Q: What does vdW-DF-C09 give for K4CuCl5 (R3m)?
A: The hole effective mass (harmonic mean over directions) is 4.499 m₀.

Task: estimate the HSE06+D3(BJ) result for ZrP2O6Cl2 (P-3m1) (remark: doubtful).
Answer: hole effective mass (harmonic mean over directions) 4.935 m₀

Task: estimate the r2SCAN result for CdZn7S5Se3 (P3m1).
Answer: hole effective mass (harmonic mean over directions) 0.461 m₀

Q: What does r2SCAN give for BeHg3Se2Te2 (Cmm2)?
A: The hole effective mass (harmonic mean over directions) is 0.688 m₀.

Q: What does MS-B86bl give for Sc2CuAlO5 (P3m1) (remark: doubtful: the gap is so narrow that the bands may be inverted)?
A: The hole effective mass (harmonic mean over directions) is 3.193 m₀.

Task: estimate the PBEsol result for BaPbMnO4 (Fmm2) (on the lattice of BaCaMnO4) (remark: doubtful: it relaxed to a cell whose proportions differ from the given one's by over 8%).
Answer: hole effective mass (harmonic mean over directions) 0.926 m₀ and highest spin moment of any atom 2.474 μB

Q: What does r2SCAN give for BeO2 (Pa-3) (remark: doubtful)?
A: The hole effective mass (harmonic mean over directions) is 1.089 m₀.

Q: What does PBEsol give for Ag3AsO3 (R3c) (+1.5% biaxial strain in the (0001) plane, other dimensions held)?
A: The hole effective mass (harmonic mean over directions) is 1.181 m₀, the strain-induced change in total energy is 2.693 meV atom⁻¹ and the ⟨σ∥⟩ (tension positive) is 2.465 GPa.